Calculated properties

With HSE12s, we obtain for SrCdSi (I-4m2) a mean density of states in a window of roughly ±0.2 eV centred on E_F of 0.436 states/eV per atom.
With PBEsol0+SOC, we obtain for YSc3O6 (R-3) a calculated direct gap E_g,dir of 6.659 eV.